Calculated properties

At the PBEsol level, C at the asymmetric 61.9° grain boundary (1 -5 5)/(-7 -1 1) (Σ17) in bcc Mo (lowest-energy configuration from the search, coverage 2.82 nm⁻²) (remark: not checked against measurements) shows an average segregation energy per solute atom (reference: most stable site in bulk Mo, negative if bound) of -2.32 eV.